Simulation summary

rhombohedral Rh3Zn4 (R-3, no. 148)
functional: linear response in r²SCAN
electron-phonon mass enhancement parameter λ: 0.172

orthorhombic Ti5Co6In (Cmmm, no. 65)
functional: r²SCAN
maximum local moment m_max: 1.35 μB
magnetization: 0.36 T
abs((N_↑ − N_↓)/(N_↑ + N_↓)) at EF: 96 %
energy of the lowest non-ferromagnetic order relative to the ferromagnetic state: 21 meV per magnetic atom

monoclinic CaCu2SiSeS3 (Cm, no. 8)
functional: HSE
calculated smallest direct band-gap energy Eg,dir: 2.95 eV

MoPd8 (I4/mmm)
functional: r²SCAN
ρ(300 K) for 8 nm × 8 nm wire (r2SCAN, SOC-corrected where applicable): 30.2 μΩ-cm
Drude relaxation time at 300 K (r2SCAN, with any spin-orbit correction): 17.8 fs
r2SCAN Ziman electron-phonon resistivity at 77 K, SOC-corrected where applicable: 2.87 μΩ-cm
r2SCAN plasma energy including any spin-orbit correction: 3.99 eV
r2SCAN phonon-limited temperature coefficient of resistivity α at 300 K with any correction for spin-orbit coupling: 0.357 % per K
ρ_max/ρ_min over crystal directions: 1.12

cubic Mg3HgTe4 (P-43m, no. 215)
functional: HSE
lattice thermal conductivity κa at 300 K (Boltzmann transport, HSE06 hybrid functional): 3.01 W/(m K)
bb component of the lattice thermal conductivity tensor at 300 K (BTE with HSE06 force constants): 3.01 W/(m K)
HSE06 lattice thermal conductivity κ_lat in the c direction at 300 K from the phonon Boltzmann equation: 3.01 W/(m K)
κ-weighted median phonon MFP (HSE06, BTE, 300 K): 50.2 nm
average isotopically pure lattice thermal conductivity at 300 K (BTE, HSE06): 3.07 W/(m K)
τ_4ph⁻¹/τ_tot⁻¹ for heat-carrying phonons at T = 300 K (HSE06, Boltzmann equation): 22.9 %

cubic Mg3HgS4 (P-43m, no. 215)
functional: HSE
calculated smallest direct band-gap energy Eg,dir: 2.99 eV
calculated band gap with SOC: 2.96 eV
density: 3.56 g/cc
energy relative to competing phases: 17 meV atom⁻¹

hexagonal ZrTiPt6 (P63/mmc, no. 194)
functional: r²SCAN
density: 17.31 g/cc
energy relative to competing phases: 17 meV atom⁻¹
atomization energy per atom: 6.56 eV/atom
DOS at the Fermi level: 0.13 per eV per atom

rhombohedral Ac2Zn2Te (R-3m, no. 166)
functional: r²SCAN+rVV10
E_form: -0.93 eV/atom

ScTiO (P-3m1)
functional: r²SCAN
E_form: -2.01 eV/atom

rhombohedral Fe3Ge2 (R-3m, no. 166)
functional: r²SCAN
cell volume per atom: 13.8 Å³ per atom

tetragonal NaGaTe2 (I4/mcm, no. 140)
functional: perturbation theory (r²SCAN)
high-frequency dielectric constant used as input to AMSET: 8.4

Ba2Cd2As3 (C2/m), (100) surface
functional: r²SCAN+rVV10
surface energy γ: 0.71 J/m²

FeCoB2 (P21/m)
functional: r²SCAN+DMFT at 600 K with a fixed double counting
resistivity change with the assumed scattering rate scaled by 0.1: 49 %

triclinic CsCd (P-1, no. 2)
functional: r²SCAN+rVV10
net spin moment: 0.00 μB/atom

NdYCl3 (C2/m)
functional: r²SCAN+rVV10
density: 4.18 g/cc
energy relative to competing phases: 3 meV atom⁻¹

selenospinel CuRh2Se4
functional: r²SCAN+rVV10
density: 7.20 g/cc
energy relative to competing phases: -27 meV atom⁻¹
atomization energy per atom: 4.27 eV/atom
DOS at the Fermi level: 0.74 per eV per atom

monoclinic Sc4TiN5 (C2/m, no. 12), spin-orbit: if heavy
functional: r²SCAN
logarithmic average phonon frequency ω_log in r2SCAN, including any spin-orbit correction: 42.6 meV
product λ⟨ω²⟩ of EPC constant and mean square phonon frequency in r2SCAN, with any SOC correction: 704 meV²

tetragonal AgCuHgSiS4 (I-4, no. 82), temperature: 300
functional: Boltzmann equation in the hybrid HSE06
average lattice thermal conductivity at 300 K from the Boltzmann transport equation (HSE06): 1.11 W/(m K)
lattice thermal conductivity along the least conductive direction at 300 K (BTE, HSE06): 0.79 W/(m K)
ratio of maximum to minimum directional lattice thermal conductivity at 300 K from the Boltzmann transport equation with HSE06: 1.60
average phonon linewidth as a percentage of frequency at 300 K from a BTE calculation at the HSE06 level: 5.20 %
coherence (tunnelling) conductivity normalised to total κL at 300 K (HSE06 + BTE): 12.00 %

hexagonal HoPtSn (P-62m, no. 189)
functional: r²SCAN
E_form: -1.20 eV/atom

tetragonal MgCdZn2Te4 (I-4, no. 82), temperature: 900, bands: hse06, carriers: holes, doping: 19
functional: AMSET without the carriers' screening of phonons (r²SCAN's bands fitted to HSE06's, with spin-orbit coupling)
μp at 900 K from AMSET: 14 cm2/V·s
AMSET hole mobility along the second-best axis at 900 K: 14 cm2/V·s
ratio of POP to total scattering rate for holes in the pristine crystal at T = 900 K: 94 %
hole POP scattering rate at 900 K (undoped crystal): 176.5 per ps
μh (p = 10¹⁹ cm⁻³, 900 K, AMSET): 13 cm2/V·s
AMSET electrical conductivity at 900 K for a hole concentration of 10¹⁹ cm⁻³: 20 S/cm

trigonal Li2ZrCl6 (P-31m, no. 162)
functional: G0W0 from r²SCAN
onset energy of fast electron-initiated impact ionization (G0W0): 9.14 eV
one-shot GW band gap adopted for the impact-ionization rate calculation: 6.33 eV
onset energy of fast impact ionization for holes (G0W0): 13.4 eV
hot-electron lifetime 15 eV above the conduction band edge (G0W0): 1.50 fs

orthorhombic La3Ge7 (Cmmm, no. 65)
functional: r²SCAN, for the best-conducting or the mean polarisation
lowest plasmon energy (best-conducting or mean polarization): 14.70 eV

double perovskite LiLa2MoO6
functional: r²SCAN+U
mean sound velocity (Debye average): 3.17 km/s
longitudinal sound velocity along the fastest direction: 5.91 km/s
min. single-crystal sound speed (all directions): 2.28 km/s
polycrystalline acoustic impedance: 32.7 MRayl
Cahill's glass limit of the phonon thermal conductivity at 300 K: 1.00 W/(m K)

monoclinic GaAl2N3 (Cm, no. 8), temperature: 300
functional: HSE
HSE06 lattice thermal conductivity κ_lat in the c direction at 300 K from the phonon Boltzmann equation: 116.18 W/(m K)

monoclinic GaSbS4 (P2/m, no. 10)
functional: strained cells' stresses (r²SCAN+rVV10)
longitudinal elastic stiffness given to AMSET: 70 GPa

Nb2SnC MAX phase
functional: linear response in r²SCAN
electron-phonon mass enhancement parameter λ: 0.47

orthorhombic Hf2Zn3(170) slab (Cmcm, no. 63)
functional: r²SCAN
surface energy γ: 1.70 J/m²

rhombohedral Bi3ScSe6 (R-3, no. 148)
functional: DEVSIM, from AMSET on HSE06's bands
remark: with a gap too narrow to bar tunnelling
n-channel ION: 106 μA/μm

Mg2SnGeN4 (Pmn21)
functional: r²SCANh
static εr: 8.8

monoclinic SrPd2Sn2(11-2) slab (P21/m, no. 11)
functional: r²SCAN
remark: perhaps lowered by a distortion
surface energy γ: 0.83 J/m²

monoclinic Zn3PBr2Cl (Pm, no. 6)
functional: HSEsol
remark: without LO-TO splitting
highest optical phonon frequency at Γ: 410 cm^-1

rhombohedral TlGeS (R-3m, no. 166)
functional: vdW-DF3-opt2
E_form: -0.05 eV/atom